DFT results

Crystal & Space group & Case & Theory & Volumetric strain [%] \\
\hline
BiPPbSn & R3m & at 1 GPa & GGA-PBE & -3.622 \\